Calculated properties

Crystal	Space group	Theory	Result
Pd5SbSe2	I4/mmm, tetragonal	r2SCAN+rVV10	real part of the dielectric constant at a wavelength of 633 nm 2.3; ε″(633 nm) 26
LaMnRuC2	I-4m2, tetragonal	r2SCAN	electron occupation of the 4d subshell per ruthenium atom 7.0; barycentre of the filled part of the Ru 4d band referenced to the Fermi energy -3.87 eV; electron occupation of the 2p subshell per carbon atom 3.2; barycentre of the filled part of the C 2p band referenced to the Fermi energy -4.30 eV
CaYCuS3	Pnma, orthorhombic	r2SCAN	electron band mass 0.93 m_e
ScPd9Cu2	P4/mmm, tetragonal	r2SCAN	volume 14.7 Å^3/atom
BiPt2O4	I41/a, tetragonal	HSE06	theoretical band gap E_g 0.00 eV
VN3S2Br2	P-1	r2SCAN+rVV10	elastic modulus c45 1.0 GPa; elastic modulus c46 1.9 GPa; elastic modulus c56 -1.6 GPa
La2TiRh4Ge3	P-4m2, tetragonal	r2SCAN	reflectance at a wavelength of 450 nm 47 %; reflectance at a wavelength of 550 nm 50 %; reflectance at a wavelength of 633 nm 47 %; reflectance at a wavelength of 650 nm 47 %
Ba6In2N	Fm-3m	r2SCAN	imaginary part of the interband dielectric function at 0.5 eV 28; imaginary part of the interband dielectric function at 0.75 eV 12; imaginary part of the interband dielectric function at 1 eV 14; imaginary part of the interband dielectric function at 1.25 eV 14; imaginary part of the interband dielectric function at 1.5 eV 13; imaginary part of the interband dielectric function at 2 eV 9.4